{"formula": "orthorhombic ordered In₀.₇₅Ga₀.₂₅As", "sg": "Amm2, orthorhombic", "case": "substitutional boron on the gallium site, substituted fraction x = 1/4", "xc": "r2SCAN meta-GGA", "calculated gap between filled and empty levels [eV]": 0.109}